At the PBEsol ΔSCF on r2SCAN geometries level, a Hf atom (bonded to 4 O at 2.04 to 2.17 Å, 1 C at 2.07 Å and 1 N at 2.32 Å; bonded to the added C; 2.3 Å into the monoclinic HfO2(010) from the electrode's outer plane) at interstitial C (2.1 Å into the monoclinic HfO2(010) from the electrode's outer plane) in a stack of monoclinic HfO2(010) between TiN(001) electrodes (remark: atoms' shifts narrowly missed their lab check; one small model of the interface; the stack has a lower, rebuilt form; includes a wider rearrangement of the stack; atoms move off their sites; the oxide's binding energies are probably too high) shows a ΔEB(Hf 4f) relative to HfF4 vapor (solid referred to the Fermi level, vapor to the vacuum level) of -9.49 eV.
According to PBEsol ΔSCF on r2SCAN geometries, a Hf atom (bonded to 6 O at 1.98 to 2.60 Å; 2.7 Å from the defect's centre; 2.9 Å into the amorphous HfO2 from the electrode's outer plane) at an N vacancy (0.3 Å outside the electrode's outer plane) in a stack of amorphous HfO2 capacitor with TaN(001) electrodes and 4.8 excess O atoms per nm² (remark: atoms' shifts narrowly missed their lab check; one small model of the interface; the stack has a lower, rebuilt form; includes a wider rearrangement of the stack; atoms move off their sites; a final state screened by an electron from the metal, up to 1 eV under the poorly screened one; the oxide's binding energies are probably too high) has a ΔEB(Hf 4f) relative to HfF4 vapor (solid referred to the Fermi level, vapor to the vacuum level) of -8.28 eV.